Calculated properties

Pb2ZrTiO6 in Pmm2, under uniaxial strain of +2% in the [001] direction, other dimensions fixed / PBE (remark: doubtful) / hole mass (harmonic mean over directions): 0.599 m_e